Computed values

compound	symmetry	case	method	remark	result
ordered AlAs0.5Sb0.5	No. 31	-	GGA-PBEsol	-	lattice constant a 4.187 Å; lattice constant b 8.391 Å; lattice constant c 5.907 Å
aktashite (Cu6Hg3As4S12)	-	neutral Hg(As) defect (site 2 of 2), 25-atom cell, from the pure elements	GGA-PBEsol	-	formation energy 0.88 eV
GeSb2Te4	R3m	sheet, 1 layer	rVV10	doubtful	ionization potential 5.35 eV
Hf4Sn2SiGeO16	P-4m2	-	mBJ	-	calculated band gap 4.82 eV
BaPb3	R-3m	(0001) surface, 5.7 Å film	r²SCAN	-	work function 2.56 eV
MoSeTe	Pnma	sheet, 2 layers	HSE06	-	calculated smallest direct gap 1.657 eV
Mg1 P4 Si2 Zn1	No. 4	-	GGA-PBE	-	volume 20.3 Å³ per atom
As2 C1 Sc2 Sr2	No. 187	-	r²SCAN	-	lattice constant a 4.061 Å; lattice constant c 12.56 Å